Calculated properties

intermediate in the aqueous cleavage of the Si-N bond of Si(OPO(OH)2)(OH)2-NHSiH3 (a cluster model of nitride in phosphoric acid) by H3PO4 with H3O⁺, 3 further explicit waters, etchant at 1 mol/L, its parts already together, associative path; at this point: adduct | ωB97M-V/SMD//B3LYP-D4 | WBI(Si–N_leaving) 0.43 | intrinsic atomic orbital partial charge on the central silicon atom 1.87 e | IAO-derived partial atomic charge on the N being displaced -0.93 e
the second intermediate in the aqueous cleavage of the Si-N bond of Si(NH2)2(OH)-N(SiH3)2 (a cluster model of silicon nitride) by H2PO4⁻, 3 further explicit waters, etchant at 1 mol/L, associative path; at this point: adduct | ωB97M-V/SMD//B3LYP-D4 | WBI(Si–N_leaving) 0.66 | intrinsic atomic orbital partial charge on the central silicon atom 1.75 e | IAO-derived partial atomic charge on the N being displaced -1.34 e
transition state 1 of Si-N bond cleavage in Si(NHSiH3)F2-NHSiH3, modelling silicon nitride, by H3PO4 with the H3O⁺ cation in water, 3 further explicit waters, etchant at 1 mol/L, its parts already together, associative path; at this point: Si-O forms | ωB97M-V/SMD//B3LYP-D4 | WBI(Si–N_leaving) 0.89 | intrinsic atomic orbital partial charge on the central silicon atom 1.97 e | IAO-derived partial atomic charge on the N being displaced -1.19 e | Wiberg bond index of the forming Si–O bond 0.10
third transition state in the aqueous cleavage of the Si-N bond of Si(CH3)2(NH2)-NHSiH3 (a cluster model of SiCN) by HF with HCl, 3 further explicit waters, etchant at 1 mol/L, its parts already together, associative path; at this point: Si-N breaks | ωB97M-V/SMD//B3LYP-D4 (remark: the vibrations don't confirm a saddle) | WBI(Si–N_leaving) 0.15 | intrinsic atomic orbital partial charge on the central silicon atom 1.70 e | IAO-derived partial atomic charge on the N being displaced -1.00 e
first intermediate in the aqueous cleavage of the Si-N bond of SiF2-NH in the ring SiF2NH(SiH2NH) (a cluster model of silicon nitride) by F⁻, 3 further explicit waters, etchant at 1 mol/L, associative path; at this point: adduct | ωB97M-V/SMD//B3LYP-D4 | WBI(Si–N_leaving) 0.57 | intrinsic atomic orbital partial charge on the central silicon atom 1.92 e | IAO-derived partial atomic charge on the N being displaced -1.19 e
the first transition state in the aqueous cleavage of the Si-N bond of Si(NHSiH3)2(NH2)-NH2 (a cluster model of silicon nitride) by H2PO4⁻, 3 further explicit waters, etchant at 1 mol/L, associative path; at this point: Si-O forms | ωB97M-V/SMD//B3LYP-D4 | WBI(Si–N_leaving) 0.81 | intrinsic atomic orbital partial charge on the central silicon atom 1.73 e | IAO-derived partial atomic charge on the N being displaced -0.99 e | Wiberg bond index of the forming Si–O bond 0.17
third TS of aqueous Si–N bond scission by H3PO4 in SiF3-NHSiH3 (a molecular model of silicon nitride), 6 further explicit waters, etchant at 1 mol/L, associative path; at this point: Si-O forms | ωB97M-V/SMD//B3LYP-D4 | WBI(Si–N_leaving) 0.50 | intrinsic atomic orbital partial charge on the central silicon atom 2.00 e | IAO-derived partial atomic charge on the N being displaced -0.95 e | Wiberg bond index of the forming Si–O bond 0.05
earliest transition state on the aqueous hydrolysis path by water for the Si-N bond of the silicon nitride cluster Si(NH2)3-NH2, 1 further explicit water, in pure water, associative path; at this point: Si-O forms and 2 H transfers | ωB97M-V/SMD//B3LYP-D4 | WBI(Si–N_leaving) 0.50 | intrinsic atomic orbital partial charge on the central silicon atom 1.72 e | IAO-derived partial atomic charge on the N being displaced -0.80 e | Wiberg bond index of the forming Si–O bond 0.23
the third transition state in the aqueous cleavage of the Si-N bond of Si(OH)3-NHSiH3 (a cluster model of silicon nitride) by F⁻, 6 further explicit waters, etchant at 1 mol/L, associative path; at this point: H transfer | ωB97M-V/SMD//B3LYP-D4 | WBI(Si–N_leaving) 0.37 | intrinsic atomic orbital partial charge on the central silicon atom 1.88 e | IAO-derived partial atomic charge on the N being displaced -0.93 e
third intermediate in the aqueous cleavage of the Si-N bond of Si(NH2)F2-N(SiH3)2 (a cluster model of silicon nitride) by H3PO4 with H3O⁺, 3 further explicit waters, etchant at 1 mol/L, its parts already together, associative path; at this point: adduct | ωB97M-V/SMD//B3LYP-D4 | WBI(Si–N_leaving) 0.48 | intrinsic atomic orbital partial charge on the central silicon atom 1.88 e | IAO-derived partial atomic charge on the N being displaced -1.08 e
third transition state in the aqueous cleavage of the Si-N bond of SiCl(OH)2-NHSiH3 (a cluster model of nitride with leftover Cl) by HF2⁻ with NH4⁺, 3 further explicit waters, etchant at 1 mol/L, its parts already together, associative path; at this point: Si-N breaks | ωB97M-V/SMD//B3LYP-D4 | WBI(Si–N_leaving) 0.22 | intrinsic atomic orbital partial charge on the central silicon atom 1.79 e | IAO-derived partial atomic charge on the N being displaced -0.97 e
the first intermediate in the aqueous cleavage of the Si-N bond of Si(OH)2F-NHSiH3 (a cluster model of silicon nitride) by HF2⁻ with NH4⁺, 3 further explicit waters, etchant at 1 mol/L, its parts already together, associative path; at this point: adduct | ωB97M-V/SMD//B3LYP-D4 | WBI(Si–N_leaving) 0.69 | intrinsic atomic orbital partial charge on the central silicon atom 1.90 e | IAO-derived partial atomic charge on the N being displaced -1.18 e